First-principles data

At the BEEF-vdW on rev-vdW-DF2 geometries level, an ordered monolayer of the alcohol C12H26O (R-OH → RO* + H*, R = dodecyl, H* on a surface anion) on clean (-111) surface of monoclinic HfO₂ (2.29 molecules per nm², 1 per cell) (remark: not checked against measurements) shows a reaction energy per molecule relative to the uncoated surface and gas-phase molecules (negative = favorable) of -1.95 eV.
According to PBEsol on r²SCAN+rVV10 geometries, a wurtzite-type Al₀.₆₇Sc₀.₃₃N(0001) capacitor with Ir-terminated IrAl(001) electrodes at zero bias (8 cation planes thick, ordered alloy with zigzag chains of the rarer cation, CsCl-type IrAl strained to fit the film, abrupt single-domain model) (remark: the same calculation in HSE06 missed its lab check; the electrode is strained by up to 5.7%) has an electron Schottky barrier height with polarization pointing away from the interface of 1.42 eV, an electron Schottky barrier height with polarization pointing toward the interface of 1.02 eV, a depth of the valence-band maximum below the electrode Fermi level (P away from the interface) of 1.27 eV and a p-type Schottky barrier with polarisation pointing towards the interface of 1.68 eV.
At the r²SCAN+rVV10 level, the reaction SiH2Cl2(g) → SiH2Cl* + Cl* (dissociative adsorption) at the two atoms of one dimer (bare Si and bare Si) on H-precovered Si₀.₅Ge₀.₅(001)-(2×1), reaction site excepted (2.46 nm² cell) (remark: one random arrangement of the alloy) shows a ZPE shift of the forward reaction barrier, from the adsorbed state of -0.01 eV, a ΔE_ZPE of the TS with respect to the separated reactants of 0.00 eV, a ΔE_ZPE of adsorption, prior to reaction of 0.01 eV and a ZPE contribution to the overall reaction energy, from the separated reactants to the product of 0.02 eV.
At the ωB97X-D3(BJ) level, gaseous ZnH(NEt2)⁺ (doublet, cation of: (diethylamido)hydridozinc) shows a Hirshfeld charge on Zn of 0.56 e, a Hirshfeld (stockholder) charge of the terminal H directly attached to the central Zn of -0.09 e, a Hirshfeld charge of the diethylamido group of 0.53 e, a spin population (Hirshfeld) of the zinc atom of 0.04, an unpaired spin population on the terminal H of the central Zn from Hirshfeld analysis of -0.01 and a Hirshfeld spin population on the NEt2 ligand of 0.96.
According to rev-vdW-DF2, B20 PtAl [P213] has a highest phonon wavenumber, LO-TO splitting not included of 361 cm^-1, a zero-point vibrational energy of 0.036 eV per atom and a vibrational contribution to the molar entropy at 298 K, per mole of formula units of 63.8 J/(mol K).
At the GGA-PBEsol level, the band of the Si-O stretch of OH bonded to Si (mixed with the motion of the slab's own bonds; Si-O stretch of O bonded to Hf and Si; one mode per cell) at the reacting site before the step O-H* + (O)2HfCl2* → (O)3HfCl* + HCl (earlier: HfCl4 binds at O-H and loses Cl as HCl, then the grafted group loses Cl as HCl to another O-H) on amorphous SiO₂ with 4.1 OH/nm² (1.5 nm² cell) (remark: such values missed their lab check in r2SCAN+rVV10; one small patch, and a learned potential made the glass) shows a harmonic wavenumber of 989 cm^-1.
According to RPBE on r²SCAN+rVV10 geometries, lone sodium adatom on suspended monolayer 1H-MoS₂ with one oxygen dopant replacing an S atom of the upper face (remark: not checked against measurements) has a ΔE‡ for downward passage through the sheet, relative to the landing site on the upper face of 7.75 eV and a permeation barrier through the sheet from the lower side, relative to the adsorption site where the atom lands of 7.41 eV.
At the r²SCAN + transition-state theory with r²SCAN vibrations level, Cu3Al [Pmmn] (0.2 at.% excess Al, with the a axis shorter than b) (remark: this method missed its lab check on diffusion in compounds; leaves out a mechanism that could be faster; a lower path may exist) shows an Arrhenius activation energy of the b-axis net-transport diffusion coefficient (not the tracer one) of Cu at 300 °C of 1.80 eV, a log10 of the mass-transport (non-tracer) diffusion coefficient of Cu along the b axis in cm²/s at 100 °C of -26.1, a log10 of the mass-transport (non-tracer) diffusion coefficient of Cu along the b axis in cm²/s at 300 °C of -17.6, a log10 of the mass-transport (non-tracer) diffusion coefficient of Cu along the b axis in cm²/s at 400 °C of -15.3, a D0 of Cu for net transport (not tracer), ∥ b of 0.01 cm²/s and an activation volume for net-transport (non-tracer) diffusion of Cu along the b axis of 0.83 atomic volumes.